Simulation summary

GdSc2ZnN (space group P4/mmm), at 2.5 GPa | PBEsol+SOC | electronic density of states near the Fermi level (within about 0.2 eV): 0.779 states/eV per atom | largest on-site spin moment: 6.823 Bohr magnetons | maximum on-site orbital magnetic moment (absolute value): 0.016 Bohr magnetons
CsNaBr2 (space group P4/nmm), on the lattice of CsAgBr2 | DFT (PBEsol) | electron effective mass m*: 0.34 m0
Ba2ZrO2Se2 (space group I4/mmm) | SevenNet-0 (machine-learned potential) (remark: without LO-TO splitting) | highest-frequency Γ mode without LO–TO splitting: 281 cm^-1
Cs2KCoC6N6 (space group Fm-3m) | r2SCAN meta-GGA (remark: doubtful: two programs disagree under PBEsol) | electron effective mass m*: 5.56 m0
HgGaC4N4S4 (space group I-4) | MS-B86bl (remark: doubtful: it includes the strain energy of another functional's geometry) | ΔEf: 0.22 eV atom⁻¹
TaIn2O4 (space group Imma) | r2SCAN meta-GGA | ΔEf: -1.94 eV atom⁻¹
calcium scandate (space group Pnma) | HSE06 hybrid DFT | theoretical VBM–CBM gap: 5.22 eV
LaRhP (space group P63/mmc) | DFT (PBEsol) | min. optical phonon freq. at Γ (imag. as negative): 34.93 cm^-1